{"compound": "Rb3BS3", "space_group": "P21/c", "method": "r2SCAN+rVV10 shifted to the HSE06 gap", "principal refractive index at 589 nm (axis inclined 48° to c)": 1.87, "b-axis refractive index at 589 nm": 1.88, "refractive index n at 35° from [100] (λ = 589 nm)": 1.97}